First-principles data

| formula | system | functional | remark | per-atom energy with the bulk metal as zero [eV] | average binding energy per atom of the supported cluster, free-atom reference (positive = bound) [eV] |
|---|---|---|---|---|---|
| a 3-atom Mo cluster on Si0.5Ge0.5(100)-(2×1), with one H on each dimer atom | lowest form found, including any reaction with the surface | rev-vdW-DF2 | the same calculation in r2SCAN+rVV10 missed its lab check; an atom lies within the surface; it reacts with the surface, and a lower structure may well be missing | 2.00 | 4.76 |